Calculations on Li₃Mn₂HfSe₆ (C2/m, monoclinic) with r²SCAN yield a mean Bader basin volume (Li) of 3.9 Å³, a mean Bader basin volume (Mn) of 11.8 Å³, a mean Bader basin volume (Hf) of 13.0 Å³ and a mean Bader basin volume (Se) of 31.8 Å³.

Calculations on Nb4GaGe (P4/mcc) with r²SCAN yield a mean Bader basin volume (Nb) of 16.9 Å³, a mean Bader basin volume (Ga) of 16.9 Å³ and a mean Bader basin volume (Ge) of 17.6 Å³.

With r²SCAN, we obtain for SrAg₃Si (P4/nmm, tetragonal) a mean Bader basin volume (Sr) of 19.4 Å³, a mean Bader basin volume (Ag) of 22.9 Å³ and a mean Bader basin volume (Si) of 20.5 Å³.

Calculations on Sr3In2(PO4)4 (P21/c) with r²SCAN yield a mean Bader basin volume (Sr) of 18.0 Å³, a mean Bader basin volume (In) of 11.5 Å³, a mean Bader basin volume (P) of 2.8 Å³ and a mean Bader basin volume (O) of 15.6 Å³.

Calculations on Li₃Mn₂NpSe₆ (C2/m, monoclinic) with r²SCAN yield a mean Bader basin volume (Li) of 3.9 Å³, a mean Bader basin volume (Mn) of 12.0 Å³, a mean Bader basin volume (Np) of 19.7 Å³ and a mean Bader basin volume (Se) of 32.4 Å³.

Calculations on YMgAg₆ (C2/m, monoclinic) with r²SCAN yield a mean Bader basin volume (Y) of 14.9 Å³, a mean Bader basin volume (Mg) of 6.3 Å³ and a mean Bader basin volume (Ag) of 21.5 Å³.

Calculations on magnesium aluminium oxide (R3m, rhombohedral) with r²SCAN yield a mean Bader basin volume (Mg) of 4.7 Å³, a mean Bader basin volume (Al) of 3.3 Å³ and a mean Bader basin volume (O) of 13.6 Å³.

With r2SCAN+rVV10, we obtain for C7H8S (P21/c) a mean Bader basin volume (C) of 10.6 Å³, a mean Bader basin volume (H) of 6.2 Å³ and a mean Bader basin volume (S) of 28.3 Å³.

Calculations on BaPdNpTe₃ (P2₁/m, monoclinic) with r2SCAN+rVV10 yield a mean Bader basin volume (Ba) of 28.3 Å³, a mean Bader basin volume (Pd) of 21.3 Å³, a mean Bader basin volume (Np) of 23.4 Å³ and a mean Bader basin volume (Te) of 42.0 Å³.

Calculations on YSc₂GaO (P4/mmm, tetragonal) with r²SCAN yield a mean Bader basin volume (Y) of 16.3 Å³, a mean Bader basin volume (Sc) of 13.1 Å³, a mean Bader basin volume (Ga) of 34.6 Å³ and a mean Bader basin volume (O) of 12.0 Å³.

With r²SCAN, we obtain for La₂GdSbO₇ (Imma, orthorhombic) a mean Bader basin volume (La) of 18.6 Å³, a mean Bader basin volume (Gd) of 14.7 Å³, a mean Bader basin volume (Sb) of 9.2 Å³ and a mean Bader basin volume (O) of 14.6 Å³.

Calculations on C₁₄H₁₂N₄O₃ (P1̄, triclinic) with r2SCAN+rVV10 yield a mean Bader basin volume (C) of 9.0 Å³, a mean Bader basin volume (H) of 6.0 Å³, a mean Bader basin volume (O) of 17.0 Å³ and a mean Bader basin volume (N) of 12.4 Å³.